DFT results

monoclinic Y<sub>2</sub>Ir<sub>2</sub>Al in C2/c was studied in r2SCAN meta-GGA, where its computed SOC-corrected band gap equals 0.00 eV.